First-principles data

With ωB97X-D3(BJ), we obtain for VCl$_4$ + HI → VCl$_3$I + HCl (gas-phase protonolysis) a V-I distance (new bond in the first product) of 2.46 Å, a V-I Mayer bond order (new bond in the first product) of 1.32, a Hirshfeld charge on the V in the first product of 0.28 e, a H-Cl distance (new bond in the second product) of 1.28 Å and a H-Cl Mayer bond order (new bond in the second product) of 0.99.